A substitutional Hg impurity at the Ge site in ordered Sn0.25Ge0.75Te in R3m (1 in 12) was studied in LDA, where its theoretical E_gap (HOMO-LUMO) equals 0.000 eV.

A neutral Mg-site vacancy (site 2 of 4) in ordered Mg0.875Zn0.125O in Pmmm (32-atom cell) was studied in DD-r2SCANH, where its theoretical E_gap (HOMO-LUMO) equals 0.000 eV, its total magnetization of the cell equals 2 μB and its maximum spin magnetic moment on a single atom equals 0.394 μB.

Within PBEsol, a substitutional Bi impurity at the Te site (next to 3 Hg and 1 Zn) in MgHg2ZnTe4 in R3m (1 in 16) (remark: doubtful: the moment doesn't fit the electron count, so bands are partly filled on this k-mesh) is found to have a theoretical E_gap (HOMO-LUMO) of 0.000 eV.

Within LC-ωPBE, BaCuCoF6 in C2 is found to have a theoretical E_gap (HOMO-LUMO) of 8.827 eV and a maximum spin magnetic moment on a single atom of 2.702 μB.

Within AM05, a substitutional As impurity at the S site (site 1 of 5) in Cd5ZnS5Se in Cm (20% As) is found to have a theoretical E_gap (HOMO-LUMO) of 0.000 eV.

A neutral Mo-site vacancy (site 4 of 4) in ordered MoS1.75Te0.25 in P3m1 (36-atom cell) was studied in r2SCAN, where its theoretical E_gap (HOMO-LUMO) equals 0.000 eV.

Within r2SCAN, a substitutional Mn impurity at the Sn site in chalcopyrite zinc tin arsenide (1 in 10) (remark: doubtful: the moment doesn't fit the electron count, so bands are partly filled on this k-mesh) is found to have a theoretical E_gap (HOMO-LUMO) of 0.000 eV.

Within LDA, GdCu4In in F-43m is found to have a theoretical E_gap (HOMO-LUMO) of 0.000 eV.

Within LDA, a substitutional N impurity at the S site in Rb2Cu2STe in Amm2 (1 in 6) is found to have a theoretical E_gap (HOMO-LUMO) of 0.309 eV.

Within optB86b-vdW, Sr substituting for In in zinc-blende InSb in F-43m (1 in 16) is found to have a theoretical E_gap (HOMO-LUMO) of 0.000 eV.

Sb substituting for Se (site 1 of 3) in MgCu2SiSe4 in Pmn21 (1 in 16) was studied in B3LYP, where its theoretical E_gap (HOMO-LUMO) equals 0.940 eV, its total magnetization of the cell equals 1 μB and its maximum spin magnetic moment on a single atom equals 0.222 μB.

A neutral Sr-site vacancy (9-fold site) in Ruddlesden-Popper Sr3Mn2O7 (48-atom cell) was studied in HSE06 (remark: not the ground state), where its theoretical E_gap (HOMO-LUMO) equals 0.000 eV, its total magnetization of the cell equals 26 μB and its maximum spin magnetic moment on a single atom equals 2.822 μB.